Simulation summary

At the RPBE//rev-vdW-DF2 level, the elementary step MoI$_4$* + H* → MoI$_3$* + HI* on hexagonal MoSi$_2$(10-11) with Si termination (remark: this method puts whole depositions too far uphill; the surface itself rearranges) shows a surface reaction energy ΔE, each adsorbate in its own cell of 0.81 eV.
According to RPBE//rev-vdW-DF2, the decomposition of adsorbed SiH$_4$ to adsorbed SiH$_3$ and adsorbed H on silicon-terminated HfSi(210) (indexed with b < c < a) (remark: not checked against measurements) has a surface reaction energy ΔE, each adsorbate in its own cell of 0.07 eV.
According to rev-vdW-DF2//r2SCAN+rVV10, the reaction SiH3* → SiH2* + H* (further dissociation; following SiH3(NiPr2) → SiH3* + NiPr2*; the grafted Si is bonded to one O of the surface) on bare m-HfO$_2$(-111) (1.31 nm² cell) (remark: not checked against measurements) has an energy change of the reaction of 0.74 eV and a reaction energy (to the product, at the best site found) of -0.14 eV.
At the rev-vdW-DF2 level, the reaction Al(C2H5)(hfac)* → Al(hfac)* + C2H5* on Al/Cu-terminated θ-CuAl2(101) (hfac: hexafluoroacetylacetonate) (remark: this method puts whole depositions too far uphill) shows a surface reaction energy ΔE, each adsorbate in its own cell of 0.54 eV.
According to RPBE//rev-vdW-DF2, the reaction Zr(CH3O)(CH3)* → Zr(CH3O)* + CH3* on Al-terminated D023-ZrAl3(110) (remark: this method puts whole depositions too far uphill) has a surface reaction energy ΔE, each adsorbate in its own cell of 0.06 eV.
At the r2SCAN+rVV10//rev-vdW-DF2 level, the reaction AlH(CH3)2Cl* → Al(CH3)2Cl* + H* on Al/Cu-terminated η2-CuAl(001) (axes b < c < a) (remark: this method puts whole depositions too far uphill) shows a surface reaction energy ΔE, each adsorbate in its own cell of -0.04 eV.
According to rev-vdW-DF2 on r2SCAN+rVV10 geometries, the reaction Si-O + HCl → Si-Cl + H-O of one molecule with one Si-O bond in glassy Hf$_2$Si$_2$O$_5$N$_2$ (lowest found in a search over such bonds) (remark: the same calculation in r2SCAN+rVV10 missed its lab check on reaction energies; a learned potential made the glass; the search is unsure in glasses with a metal; the attacked bond doesn't fully break) has an energy of reaction from the separated gas molecule and glass, negative when energetically favored of -0.07 eV.
According to optB88-vdW//rev-vdW-DF2, the reaction N2H4* → 2 NH2* on Ir(111) precovered with 7.8 Cl per nm² (1.03 nm² cell) (remark: not checked against measurements; the layer rearranges into a higher form than its reference, and a lower one may exist; the search may have missed a lower arrangement of the layer) has a surface reaction energy ΔE, each adsorbate in its own cell of 0.34 eV.
At the rev-vdW-DF2//r2SCAN+rVV10 level, the etch step (*Ge)GeCl3 + Cl(g) → *Ge• + GeCl4(g) (Cl• breaking the last Ge-Ge back bond) on Ge(111) covered by 1 ML H (one per top Ge atom) (1.25 nm² cell) (remark: not checked against measurements; without the halogen atom's spin-orbit coupling) shows an overall reaction energy at the most favorable site found, separated reactants to separated products of -1.04 eV.
At the RPBE//rev-vdW-DF2 level, the loss of one H atom from adsorbed CH$_3$OH to the Mo(110) surface, leaving CH$_3$O* and H*, at a C$_6$H$_6$ precoverage of 1.7 per nm² (1.75 nm² cell) (remark: not checked against measurements) shows a surface reaction energy ΔE, each adsorbate in its own cell of -1.21 eV.
At the rev-vdW-DF2 level, the reaction Ru(CH3C(O)CHC(CH2)O)(acac)* → Ru(acac)* + CH3C(O)CHC(CH2)O* on Al/Ru-terminated RuAl(110) (acac: acetylacetonate) (remark: this method puts whole depositions too far uphill) shows a surface reaction energy ΔE, each adsorbate in its own cell of -0.45 eV.
According to ωB97M-V//r2SCAN+rVV10, the etch step (*N)2(*NH)Si(NH2) + HF(g) → (*N)(*NH)SiF(NH2) + *NH (HF breaking the Si-N back bond (to *N), with a neighbouring group of the surface as the proton's relay) on β-Si3N4(0001) with 6.0 NH2 and 6.0 NH per nm² (1.50 nm² cell) (remark: not checked against measurements) has a product energy with respect to the separated reactants of -0.19 eV and a lowest reaction energy found among the sites, separated reactants to product of -0.28 eV.
According to RPBE//rev-vdW-DF2, the reaction Si3H8* → SiH3SiH2* + SiH3* on Ru/Si-terminated CsCl-type RuSi(110) precovered with 2.1 tmm per nm² (0.97 nm² cell, tmm: trimethylenemethane) (remark: not checked against measurements; an adsorbate has partly split; it may split as it lands; a bond is so stretched that an adsorbate may be little more than its pieces) has a surface reaction energy ΔE, each adsorbate in its own cell of -0.70 eV.
At the HSE06-D3(BJ)//r2SCAN+rVV10 level, the reaction OH* + H* → O* + H2(g) (elimination from an adsorbed fragment; the group's H leaves with the other site's H) at two bonded surface atoms (In-OH and N-H) on otherwise bare InN(10-10) (1.61 nm² cell) (remark: not checked against measurements; the surface rearranged as it relaxed) shows an energy change of reaction to the separated products at the most favorable site identified of 4.55 eV.
According to rev-vdW-DF2//r2SCAN+rVV10, the etch step (*O)2(*SiF)SiF + F(g) → (*O)2SiF2 + *SiF• (F• breaking the Si-Si dimer bond; O inserted in two of its back bonds) on F-terminated Si(100)-(2×1), one F per dimer atom (1.18 nm² cell) (remark: not checked against measurements) has a product energy with respect to the separated reactants of -4.50 eV.
According to optB88-vdW//rev-vdW-DF2, the reaction Ni(tmeda)Cl2* → Ni(CH3N(CH2)CH2CH2N(CH3)CH3)Cl2* + H* on Al-terminated NiAl(100) (tmeda: tetramethylethylenediamine) (remark: this method puts whole depositions too far uphill) has a surface reaction energy ΔE, each adsorbate in its own cell of -0.90 eV.